Q: What does r2SCAN+D3(BJ) give for a neutral F_i center in tetragonal Cl4HNa5 (I4/mmm) (30-atom cell)?
A: The total spin magnetic moment of the cell is 1 μB and the largest atomic spin magnetic moment is 0.271 μB.

Task: estimate the r2SCAN+SOC result for a N_O center in hexagonal Mo4O3Zr9 (P63/mmc) (1 in 6).
Answer: average DOS within approximately ±0.4 eV of the Fermi level 0.643 states/eV per atom

Task: estimate the DFT-HSE06 result for a Zr_Ti center in trigonal C3Si2Ti (P3m1) (1 in 9) (remark: doubtful: it includes the strain energy of another functional's geometry).
Answer: ΔE_sub 0.80 eV

Task: estimate the DFT-PBEsol result for As substituting for Sn (10-fold site) in In3Au3PdSn2 (P3m1) (1 in 8).
Answer: average DOS within approximately ±0.4 eV of the Fermi level 0.368 states/eV per atom

Q: What does DFT-r2SCAN give for a neutral Va_Ta center (next to 14 Ta) in rhombohedral MoTa7 (R-3m) (32-atom cell)?
A: The average DOS within approximately ±0.4 eV of the Fermi level is 1.084 states/eV per atom.

Q: What does DFT (LDA) give for a neutral In_Se center (3-fold site) in tetragonal In5Se8 (I-4m2) (26-atom cell)?
A: The average DOS within approximately ±0.4 eV of the Fermi level is 0.176 states/eV per atom.

Q: What does r2SCAN+SOC give for a Ti_Zr center in rhombohedral Hf3OZr (R-3m) (1 in 7)?
A: The average DOS within approximately ±0.4 eV of the Fermi level is 0.685 states/eV per atom.

Q: What does DFT-PBEsol give for a (110)-oriented D03 Fe3Ge surface (8.0 Å film)?
A: The average nearest-neighbor distance is 2.426 Å, the height difference between the highest and lowest nuclei in the film is 6.427 Å and the separation of the closest pair of atoms is 2.414 Å.

Task: estimate the r2SCAN+D3(BJ) result for a 2D sheet of rhombohedral SbSe2 (R-3m) (1 layer).
Answer: work function 5.39 eV

Q: What does DFT-PBEsol give for triclinic Al3B4CGaN7 (P1) (far pair) (remark: doubtful: the cells may differ in a second way, such as a distortion that only some of them made, so their differences needn't come from the stated change)?
A: The pair interaction energy (negative = attractive) is -1.727 eV.

Q: What does DFT-HSE06 give for a neutral Va_Al center (site 3 of 3) in tetragonal Al4Ba2Ga3Mg (P-4m2) (30-atom cell)?
A: The average DOS within approximately ±0.4 eV of the Fermi level is 0.293 states/eV per atom.

Task: estimate the EAM (force field) result for orthorhombic AlMoNiW5 (Pmm2).
Answer: mean atomic volume 16.1 Å3/atom